2×1-reconstructed Si(001), otherwise H-terminated, reaction SiH2Cl* + H* → SiH2* + HCl(g) (elimination from an adsorbed fragment; the group's Cl leaves with the other site's H, and its Si atom bonds to that site) at the two atoms of one dimer (Si-SiH2Cl and Si-H), surface supercell of 2.36 nm² by transition-state theory on ωB97M-V//r2SCAN+rVV10 (remark: not checked against measurements) => base-10 logarithm of the rate constant (s⁻¹) at 400 °C, with the start of the path as the reference state -8.7, base-10 logarithm of the rate constant (s⁻¹) at 600 °C, with the start of the path as the reference state -3.7, base-10 logarithm of the rate constant (s⁻¹) at 800 °C, with the start of the path as the reference state -0.5, base-10 logarithm of the rate constant (s⁻¹) at 1000 °C, with the start of the path as the reference state 1.6
low-cristobalite SiO2(101) with 4.9 single silanol groups per square nanometre, reaction O-HfCl2(OH)* + H2O → O-HfCl(OH)2* + HCl (co-reactant's ligand exchange; following O-H* + HfCl4 → O-HfCl3* + HCl and then O-HfCl3* + H2O → O-HfCl2(OH)* + HCl; the grafted Hf is bonded to one O and one OH of the surface), surface supercell of 1.63 nm² by transition-state theory on RPBE//r2SCAN+rVV10 (remark: r2SCAN+rVV10 missed its lab check on barriers; the products lie above the transition state) => log10(k/s⁻¹) from the adsorbed state at 300 °C 7.2, log10(k/s⁻¹) from the adsorbed state at 400 °C 8.3
H-covered Si(001)-2×1 with rebonded SB steps, reaction H* + H* → H2(g) (recombinative desorption) at two neighbouring rebonded atoms at a step's foot (Ge-H and Ge-H), 4.73 nm² cell by transition-state theory on RPBE//r2SCAN+rVV10 (remark: r2SCAN+rVV10 missed its lab check on barriers) => log10 of k in 1/s for the activated step at a temperature of 400 °C 4.3, log10 of k in 1/s for the activated step at a temperature of 600 °C 6.6, log10 of k in 1/s for the activated step at a temperature of 800 °C 8.1, log10 of k in 1/s for the activated step at a temperature of 1000 °C 9.1